Calculated properties

When a free-standing 1.86 nm thick (0001) film of Ti (space group P63/mmc) (8 atomic layers) is calculated with PBEsol on rescaled r2SCAN geometries (remark: functionals differ widely on its moments), the largest atomic moment, m_max is 0.14 μ_B, the algebraically smallest magnetic moment on any atom (largest moment defined as positive) is -0.02 μ_B and the sum of local magnetic moments per 8-atom cell is 0.26 μ_B.